Computed values

HBr-modified α-MoO3(010) (7.0 molecules/nm² adsorbed on the bare surface), removal of one surface atom as H2O(g), A = 1.29 nm² per surface cell
functional: r2SCAN+rVV10
remark: not checked against measurements; a rebuilt layer, which a real surface needn't reach; an upper bound; the slab may be too thin
removal energy at the easiest site found, with any ligands taken from the surface: 0.92 eV

crystalline BAs (F-43m) containing 3.12 Ge_As impurities per hundred As sites (1.1×10²¹ cm⁻³), non-SOC calculation, ordered array of neutral impurities, host at its undoped r2SCAN lattice constants
functional: r2SCAN meta-GGA
remark: the same calculation in HSE06 missed its lab check
optical m* for p-type carriers: 0.352 m₀
bare free-carrier plasmon energy: 2.11 eV

clean (001)-oriented monoclinic HfO2 surface, surface Hf atom (bonded to 4 O, and to 2 Cl of the adsorbate; 0.8 Å below the adsorbate-free surface's top heavy atom) beside intact adsorbed HfCl4, areal coverage of 0.95 per square nanometer
functional: r2SCAN on r2SCAN+rVV10 geometries
remark: the surface is metastable, as it has a lower form; partly dissociated, with a bond stretched by over 18%; a bond of the surface opens
ground-state Bader charge of Hf: 2.54 e
QTAIM charge of Hf in the presence of the core hole, including the hole's charge: 2.65 e

gaseous NbF4(NEtMe)⁻, doublet, anion of: (ethylmethylamido)tetrafluoroniobium
functional: ωB97X-D3(BJ)
smallest niobium–fluorine internuclear separation (central atom to ligand): 1.918 Å
longest Nb(center)–F(ligand) distance: 2.001 Å
Nb–N separation: 1.985 Å
smallest F–Nb–F valence angle: 89 °
widest F–Nb–F angle: 176 °
F-Nb-N bond angle (min.): 91 °

fluorinated MgO(111), with 13.1 bridging F per nm², recoil ejection of MgF3 from the surface, MgF3 incl. shared ligands, outward surface-normal kick, 3 Mg-O, 6 F-Mg surface bonds, Mg 0.96 Å below the top atom, 0.91 nm² cell, 0 K
functional: RPBE on r2SCAN geometries
remark: not checked against measurements
energy cost of removing a neutral MgF3 group with both fragment and surface held rigid: 12.25 eV

cubic BAs [F-43m], Mn on B's site, in its lowest form at each charge
functional: r2SCAN meta-GGA
remark: not checked against measurements
relaxation volume of the defect with charge +1, electron chemical potential at the VBM: 15.5 Å^3
Ω_rel for q = +1 with E_F at the conduction-band minimum: 14.4 Å^3
minimum dE_f/dε over defect orientations for biaxial tensile strain in the (001) plane, q = +1, E_F at the VBM: -255 meV/%
(dE_f/dε_∥)_max over orientations, (001) biaxial strain, tension positive, q = +1, E_F = E_VBM: -187 meV/%
lowest slope of formation energy vs. tensile strain among defect orientations, uniaxial stress along [110], charge +1, Fermi level at the valence band maximum: -178 meV/%
max ∂E_form/∂ε for [110] uniaxial stress, tension positive, maximum taken over orientations, charge state q = +1, ε_F = VBM: -72 meV/%

gas-phase dissociative ionization e⁻ + PdCpH → PdH⁺ + Cp + 2 e⁻
functional: r2SCAN-D4//ωB97X-D3(BJ)
remark: not checked against measurements
thermochemical threshold at 0 K: 10.97 eV

the gas-phase protolysis Si(CH3)3(OH) + H2O → Si(CH3)2(OH)2 + CH4
functional: PBE0-D3(BJ)//ωB97X-D3(BJ)
298 K reaction enthalpy: -109.5 kJ/mol